First-principles data

harmonic transition-state theory on RPBE//rev-vdW-DF2 run on H abstraction from adsorbed AlH3(N(CH3)3), giving AlH2(N(CH3)3)* + H*, on Al-terminated Ni2Al3(10-11) finished: base-10 logarithm of the forward reaction rate constant in s⁻¹ at 200 °C = 9.9, base-10 logarithm of the forward reaction rate constant in s⁻¹ at 300 °C = 10.6, base-10 logarithm of the forward reaction rate constant in s⁻¹ at 400 °C = 11.1, log10 of the reverse rate coefficient in s⁻¹ per surface site at 300 °C, for unit coverages of the reacting species = 10.1, log10 of the reactive sticking probability at 300 °C = 0.0
r2SCAN+rVV10//rev-vdW-DF2 run on SiH2I2* → SiHI2* + H* on Br-precovered, Si-terminated TaSi2(10-12) (7.9 Br/nm²), supercell area of 1.53 nm² (remark: the same calculation in rev-vdW-DF2 missed its lab check on clean surfaces' barriers; the surface itself rearranges; an adsorbed state may be short-lived; it may split as it lands; the layer has a lower arrangement that the search missed; the layer rearranges into a higher form than its reference, and a lower one may exist; may include a further rebuilding of the surface; the barrier may be far too high, as the top wasn't joined to the reactant; no saddle, as the path falls straight to the products) finished: activation energy along the proposed path, from the adsorbed reactant = 2.35 eV
PBEsol ΔSCF on r2SCAN+rVV10 geometries run on bare Cu(100), surface Cu atom (bonded to 8 Cu, and to O of the adsorbate; 0.1 Å above the adsorbate-free surface's top heavy atom; one of 2 alike) beside intact adsorbed hexafluoroacetylacetone (enol), coverage 0.99 per nm² (remark: its lab check passed, but had no case like this) finished: Cu 2p3/2 core-level binding energy relative to EF (calibrated against one experimental peak) = 932.34 eV, XPS chemical shift of Cu 2p3/2 from the substrate component = -0.47 eV
LC-ωPBE-D3(BJ)/SMD//B3LYP-D4 run on cleavage of the Si–Si bond in the Si cluster model SiH2(SiH3)-SiH3 by aqueous F⁻, associative attack at 1 molar etchant, with 6 more water molecules included explicitly (remark: this method missed its lab check) finished: ΔG(separated reactants → reactant complex) at 25 °C = 28.2 kJ/mol, activation free energy from the separated reactants to the first transition state (Si–F bond formation) at 25 °C = 63.9 kJ/mol, G(first intermediate, adduct) − G(separated reactants) at 25 °C = 55.4 kJ/mol, free energy of intermediate 2, with the bond cleaved and a new group on the centre, relative to the isolated reactants at 25 °C = 111.0 kJ/mol, INT3 free energy at 25 °C referenced to infinitely separated reactants (after bond scission, with a new group on the reaction center) = 106.5 kJ/mol, ΔG‡ of TS4 measured from the separated reactants at 25 °C (step with 2 H transfers) = 115.5 kJ/mol
HSE06 run on α-quartz silicon dioxide (P3_221), pair made of Zr incorporated on the Si sublattice and B incorporated on the Si sublattice (ZrSi–BSi), charge 0, spin 1/2, about C1 symmetry, nucleus: O with 1 B at 1.48 Å and 1 Zr at 2.06 Å, with the most spin finished: ¹⁷O A-tensor eigenvalue of smallest magnitude = 41.0 MHz, ¹⁷O A-tensor eigenvalue of intermediate magnitude = 41.9 MHz, principal component of A(¹⁷O) with the largest absolute value = -243 MHz, core-polarization contribution to the ¹⁷O isotropic hyperfine coupling constant = 80.4 MHz
r2SCAN run on In-Ga-Zn oxide (amorphous, 1:2:1 metal atomic ratio), Ga atom (with a share of the trapped electrons; neighbours O at 1.89, 1.93 and 1.98 Å; nearest metal In at 2.60 Å; 2.78 Å from the defect) at interstitial H (charge -1; as a hydroxyl; nearest metals Zn at 2.3 Å, Zn at 2.4 Å, Zn at 2.6 Å, Ga at 2.8 Å and Ga at 3.5 Å) (remark: a learned potential made the glass; metals trap two of the electrons, and in HSE06 such forms are almost never as stable as charge +1; includes a lasting rearrangement of the glass) finished: defect-induced increase in the s-electron population of the atom's sphere = 0.10
r2SCAN ΔSCF on r2SCAN+rVV10 geometries run on W(110) surface with a 1/2 ML (2×1) oxygen overlayer in threefold sites, Cl atom (bonded to 3 W of the surface) of reacted SiMe3Cl (split into C3H9Si (on O) and Cl (on W)), surface concentration Γ = 0.88 nm⁻² (remark: not checked against measurements; other products may be lower) finished: core-level Cl 2p3/2 binding-energy shift (relative to Cl bonded to Si in gaseous SiMe3Cl, after adding the adsorbate-free surface's work function) = -1.04 eV, initial-state part of the Cl 2p3/2 shift (relative to Cl bonded to Si in gaseous SiMe3Cl, after adding the adsorbate-free surface's work function) = 2.14 eV, final-state (screening) part of the Cl 2p3/2 shift (relative to Cl bonded to Si in gaseous SiMe3Cl, after adding the adsorbate-free surface's work function) = -3.18 eV
PBEsol on HSE06 geometries run on wurtzite GaN (P63mc), Zn on Ga's site next to Zn on Ga's site, charge 0, spin 1, about Cs symmetry, nucleus: Ga with 4 N at 1.92 to 1.95 Å, 3.7 Å from the atom with the most spin, mean of 2 alike (remark: probably depends on the cell's size; the isotropic part lacks core polarization) finished: isotropic hf interaction constant a of ⁶⁹Ga = -16.6 MHz, axial hyperfine coupling constant b of ⁶⁹Ga (with A∥ = a + 2b) = 0.55 MHz
r2SCAN on HSE06 geometries run on gallium(III) phosphide, pair made of a Ga vacancy defect and N incorporated on the P sublattice (VGa–NP), charge -2, spin 1/2, about C1 symmetry, nucleus: P with 3 Ga at 2.34 to 2.37 Å, with the most spin (remark: the isotropic part lacks core polarization) finished: isotropic ³¹P hyperfine coupling constant = 550 MHz, ³¹P dipolar HFC A_dip (A∥ = A_iso + 2A_dip) = 124 MHz
harmonic transition-state theory on optB88-vdW//rev-vdW-DF2 run on the reaction CH3C(CH)N* → CH2C(CH)N* + H* on Al/Cu-terminated θ-CuAl2(101) (remark: the same calculation in rev-vdW-DF2 missed its lab check on barriers; the surface itself rearranges) finished: base-10 logarithm of the forward reaction rate constant in s⁻¹ at 200 °C = 0.0, base-10 logarithm of the forward reaction rate constant in s⁻¹ at 300 °C = 2.2, base-10 logarithm of the forward reaction rate constant in s⁻¹ at 400 °C = 3.7, log10 of the reverse rate coefficient in s⁻¹ per surface site at 300 °C, for unit coverages of the reacting species = 5.1
r2SCAN run on AlSb (F-43m) with Sn on 6.25% of the Al sites (1.1×10²¹ cm⁻³), periodic array of neutral dopants, at the undoped r2SCAN+rVV10 lattice, no spin-orbit coupling (remark: not checked against measurements; its carriers are neither clearly free nor bound) finished: EV(doped) − EV(undoped) with the host cores aligned = -0.043 eV, retained spectral weight at the valence band maximum (VBM) = 98 %, percentage contribution of tin to the valence band maximum (VBM) = 1.7 %
PBEsol ΔSCF on r2SCAN+rVV10 geometries run on O/TiN(111) (1 ML in bulk-continuation N sites, 1/3 of the O present as OH), C atom (in C11H24HfN3, which has no bond to the surface; bonded to 3 H and N; one of 6 alike) of reacted HfCp(NMe2)3 (turned into C11H24HfN3 (with H from the slab, with no bond to the surface)), surface concentration Γ = 0.62 nm⁻² (remark: not checked against measurements; an idealized termination; other products may be lower; the hole is probably overscreened in this small cell; a charge-transfer final state, so the main line may lie higher) finished: ΔBE(C 1s) vs. C bonded to 3 H and N in HfCp(NMe2)3(g) (adsorbate-free surface work function added) = -0.05 eV
r2SCAN+rVV10 run on hydroxylated α-Al2O3(1-102), with 4.1 terminal OH and 4.1 bridging OH per nm², after adsorbing 4.9 HCl per nm², 1.22 nm² supercell (remark: the starting surface has a lower form) finished: mean QTAIM (Bader) atomic charge in the starting surface, surface Al subsequently bonded to 1 added Cl = 2.58 e, mean net atomic charge (Bader) after modification, surface Al with 1 added Cl neighbors = 2.58 e, ⟨d(Al–O)⟩ of the intact back bonds before modification for surface Al bonded to 1 of the added Cl atoms = 1.884 Å, post-modification average Al–O back-bond distance (unbroken bonds) at surface Al sites with 1 added Cl = 1.921 Å
CCSD(T) with measured sublimation enthalpies run on reaction Ru(acac)2(CO)2(g) → Ru(s) + 6 CH2CO(g) + H2(g), acac: acetylacetonate finished: ΔH_298K for the reaction = 8.43 eV
r2SCAN+rVV10 run on fluorinated m-HfO2(-111) at a coverage of 18.3 F atoms nm⁻², surface Hf atom (bonded to 3 O and 4 F, and to O of the adsorbate; 2.1 Å below the adsorbate-free surface's top heavy atom) beside intact adsorbed CoCp(CO)2, surface concentration Γ = 0.76 nm⁻² (remark: the surface is metastable, as it has a lower form; a bond of the surface opens) finished: d_min(Hf–O) = 1.95 Å, length of the longest hafnium–oxygen bond = 2.24 Å, d_min(Hf–F) = 2.04 Å, length of the longest hafnium–fluorine bond = 2.43 Å, substrate–adsorbate bond distance d(Hf–O) = 2.32 Å
RPBE//r2SCAN+rVV10 run on slab of Ge(110) whose top-layer atoms are each capped with one H, etch step (*Ge)Ge(OH)3 + H2O(g) + NH3(g) → *GeH + Ge(OH)4(g) + NH3(g) (H2O breaking the last Ge-Ge back bond, with NH3 as the proton's relay; once the site has reacted with 2 H2O), cell area 1.36 nm² (remark: not checked against measurements) finished: combined adsorption energy E_ads of both molecules in the pre-reaction complex (negative if favourable) = -0.45 eV
HSE06 (partly with r2SCAN force constants) + T-matrix and Boltzmann transport run on 4H-silicon carbide, Cu incorporated on the Si sublattice (CuSi), 4H structure, h site of the Si sublattice, defect charge -2, 1 unpaired e⁻, 1 × 10^20 defects per cm³, scattering by free carriers omitted, mean over directions (remark: the same calculation in r2SCAN missed its lab check on dopants that give free carriers; the defect's scattering is probably a little low; leaves out scattering by the defect's spin or reorientation; rough, as its electronic state depends on the k-points) finished: drop in κ_lat at T = 300 K = 66 %, defect-induced thermal resistivity at 300 K = 4.1 m K/kW
r2SCAN on r2SCAN+rVV10 geometries run on a-Na2Si2O5, one H2 molecule, deepest energy well in a single cell, centered 2.57 Å from the closest atom of the undisturbed matrix, with a closest contact of 2.51 Å between H and Na (remark: not checked against measurements; a learned potential made the glass) finished: E_sol (vs. free gas, < 0 if bound) = -0.10 eV
r2SCAN run on diamond cubic Si (Fd-3m), Pt on Si's site next to interstitial O, net spin 0 μB at charge 0 and 1 μB at charge -1 (remark: such values missed their lab check) finished: relaxation energy in charge state 0, from the equilibrium geometry of charge state -1 = 0.10 eV, electron–phonon coupling strength (Huang–Rhys factor) in charge state 0, from the geometry of charge state -1 = 4.9, effective phonon energy ħΩ in charge state 0, along the 0/-1 configuration coordinate = 20 meV, relaxation energy in charge state -1, from the equilibrium geometry of charge state 0 = 0.09 eV, electron–phonon coupling strength (Huang–Rhys factor) in charge state -1, from the geometry of charge state 0 = 4.9, effective phonon energy ħΩ in charge state -1, along the 0/-1 configuration coordinate = 19 meV
harmonic transition-state theory on rev-vdW-DF2 run on the reaction SiICH3* → CH3* + SiI* on Si-terminated ZrSi2(021) (axes c < a < b) (remark: this method missed its lab check on barriers) finished: base-10 logarithm of the forward reaction rate constant in s⁻¹ at 200 °C = -1.7, base-10 logarithm of the forward reaction rate constant in s⁻¹ at 300 °C = 0.8, base-10 logarithm of the forward reaction rate constant in s⁻¹ at 400 °C = 2.5, log10 of the reverse rate coefficient in s⁻¹ per surface site at 300 °C, for unit coverages of the reacting species = -4.1
r2SCAN run on non-crystalline In-Zn oxide of metal composition In:Zn = 5:1, O atom (bonded to 3 In and 1 Zn; 2.34 Å from the defect) at an O vacancy holding two H (charge +2; as one H on metal and a hydroxyl; the missing O was bonded to 3 In; nearest metals In at 2.0 Å, In at 2.1 Å, In at 2.3 Å, Zn at 3.4 Å and In at 3.6 Å) (remark: not checked against measurements; a learned potential made the glass; without the cell's charged background, about 0.2 eV higher per unit of positive charge; with the core hole its sign may differ) finished: initial-state O 1s core-level shift (CLS) from the mean O binding energy in the defect-free film = -0.10 eV, O 1s BE shift (initial state only, same atom, defective minus pristine) = 0.23 eV
PBEsol run on Ru on the Al site at the coincidence interface between Al3Sc(111) and Ti-terminated TiN(111), Γ = 1/0.87 atoms/nm², 1:4 interface supercell, twisted by 0°, TiN lattice strained -3.4% and -3.4% (remark: not checked against measurements; an idealized interface, with no sites tried inside the TiN) finished: energy change on moving the solute from a substitutional site in bulk Al3Sc to the most stable segregation site = 0.29 eV
rev-vdW-DF2 run on reaction MoBr4(g) + NH3(g) → MoN(s) + 2 Br2(g) + 3/2 H2(g) (remark: this method missed its lab check, putting depositions too far uphill) finished: reaction energy (electronic) = 2.29 eV, ΔrG at 200 °C, pi = 1 bar for every gas = 1.39 eV, ΔrG at 300 °C, pi = 1 bar for every gas = 1.27 eV, ΔrG at 400 °C, pi = 1 bar for every gas = 1.15 eV
r2SCAN run on a Ga vacancy near the interface of pseudomorphic In0.5Ga0.5As on InP(001), 8.1 Å into the In0.5Ga0.5As from interface 1, at a site bonded to 4 As (remark: one site in one model; a metastable level in HSE06; the defect moves or rebonds away from this site; a broken-symmetry spin state; the same calculation in HSE06 missed its lab check) finished: 0/-1 CTL relative to the In0.5Ga0.5As VBM = 0.19 eV